First-principles data

Cl-Si(100) surface (2×1, 1 Cl on each dimer atom), etch step (*Si)2(*SiCl)SiCl + MeOH(g) → (*Si)2(*SiCl)Si(OCH3) + HCl(g) (MeOH replacing Cl), 1.18 nm² cell by HSE06-D3(BJ)//r2SCAN+rVV10 with a ωB97M-V cluster correction (remark: not checked against measurements) → adsorption energy E_ads before reaction (negative = exothermic) -0.17 eV, E(separated products) − E(separated reactants) 0.07 eV, energy change on forming the adsorbed products from the separated reactants 0.14 eV, E_des of the gaseous product -0.07 eV
a 4-atom Au cluster on bare β-Si3N4(0001), unreacted with the surface by HSE06+D3(BJ)//r2SCAN+rVV10 (remark: the same calculation in r2SCAN+rVV10 missed its lab check; the surface is metastable, as it has a lower form; the flat form isn't level) → energy of the heaped or upright form less the flat-lying form -0.09 eV